Calculated properties

crystal	system	functional	remark	stable charge across the gap of 4H-SiC [e]
B_Si at a Si dangling-bond site backed by three C atoms near the SiO2/4H-SiC{0001} interface	0.8 Å into the 4H-SiC from its (0001) silicon-face interface with SiO2 (interface 1)	HISS	one site in one model; shallow levels aren't counted	0.00